crystal & space group & case & functional & remark & formation energy [eV] \\
\hline
Na2ScAgCl6 & No. 146 & neutral Cl monovacancy (VCl) (site 1 of 2), 30-atom cell, μi = μi(pure element) & PET-OMat-S+D3(BJ) (machine-learned potential) & - & 3.90 \\
ZrWO4 & No. 141 & neutral Zr self-interstitial (Zr_i), 24-atom cell, μi = μi(pure element) & DFT-r2SCAN & doubtful: a label or description may not fit the structure that was computed & 0.09 \\
NaAcTe2 & R-3m & neutral Na vacancy, 28-atom cell, from the pure elements & DFT-r2SCAN & doubtful & 3.20 \\
GdFeSi & No. 129 & neutral Fe self-interstitial (Fe_i), 24-atom cell, μi = μi(pure element) & MACE-MPA-0 (machine-learned potential) & - & 1.93 \\
Hf2Ta5MoC6 & No. 1 & neutral Hf monovacancy (VHf) (site 1 of 2), 28-atom cell, μi = μi(pure element) & DFT-HSE06 & doubtful: it includes the strain energy of another functional's geometry & 4.91 \\
In2Al4P5Sb & No. 156 & neutral In self-interstitial (In_i), 36-atom cell, μi = μi(pure element) & DFT-PBEsol & - & 3.05 \\
Au5Ag3In6Sn2 & No. 25 & neutral In-on-Ag antisite defect (InAg) (site 3 of 3), 32-atom cell, μi = μi(pure element) & DFT-PBEsol & doubtful & 0.26 \\
FePtPd3Ni3 & P-4m2 & neutral Ni-on-Pt antisite, 32-atom cell, from the pure elements & DFT-PBEsol & - & 0.28 \\